DFT results

At the rev-vdW-DF2//r2SCAN+rVV10 level, the etch step (*Si)2GeF2 + HF(g) → (*Si)GeF3 + *SiH (HF breaking the Ge-Si back bond; once the site has reacted with 1 F2; Ge in place of the reacting Si atom) on Si(100)-(2×1):F with one F on each dimer atom (cell area 1.18 nm²) (remark: not checked against measurements) shows an energy of adsorption before the reaction step (negative if bound) of -0.29 eV and a reaction energy with the separated reactants as the zero of energy of -0.17 eV.
At the HSE06-D3(BJ)//r2SCAN+rVV10 level, the reaction La-O-H* + Hf(NMe2)4 → La-O-Hf(NMe2)3* + HNMe2 (next cycle's ligand exchange; following O-H* + LaCp3 → O-La(C5H5)2* + CpH and then O-La(C5H5)2* + H2O → O-La(C5H5)(OH)* + CpH and then O-La(C5H5)(OH)* + H2O → O-La(OH)2* + CpH; the grafted La is bonded to two O and two OH of the surface) on α-cristobalite SiO2(101) with 4.9 single silanols per nm² (1.63 nm² cell) (remark: not checked against measurements; other bonds change too) shows an energy of adsorption before reaction, with negative values for bound states of -2.59 eV.